First-principles data

magnesium palladium fluoride (MgPdF$_6$) [R$\bar{3}$, rhombohedral], (10$\bar{1}$0) surface, 4.3 Å slab; PET-MAD-S 1.6+D3(BJ) (machine-learned potential); surface energy: 1.0 J/m2
Nb3Pd2 [I4/mmm], (101) surface, 11.0 Å film; HSE06 (remark: doubtful: it includes the strain energy of another functional's geometry); surface energy: 2.4 J/m2
lanthanum bismuth antimonide (LaBi$_2$Sb$_2$) [Cmcm, orthorhombic], (0 1 0) surface, 13.7 Å slab; HSE06 (remark: doubtful: it includes the strain energy of another functional's geometry); surface energy: 0.3 J/m2
rhodium zinc germanide (Rh$_2$ZnGe) [P4/mmm, tetragonal], (1 1 0) surface, 4.2 Å slab; HSEsol (remark: doubtful: it includes the strain energy of another functional's geometry); surface energy: 1.7 J/m2
hafnium selenide (Hf$_4$Se) [I$\bar{4}$2d, tetragonal], (1 0 0) surface, 8.2 Å slab; r²SCAN; surface energy: 1.6 J/m2
AuGaS2 [Cc], (010) surface, 12.6 Å film; PBEsol; surface energy: 0.4 J/m2
HfPd$_4$In$_3$ intermetallic [I4/mmm, tetragonal], (1 0 0) surface, 4.6 Å slab; r²SCAN; surface energy: 1.1 J/m2
CrCo$_4$ intermetallic [I4/m, tetragonal], (0 0 1) surface, 6.9 Å slab; PET-OMat-S (machine-learned potential); surface energy: 2.7 J/m2